| formula | space group | system | method | density of states within about 0.2 eV of the Fermi level [states/eV per atom] |
|---|---|---|---|---|
| WCo₂ | C2/m | at 6 GPa | r2SCAN meta-GGA | 0.988 |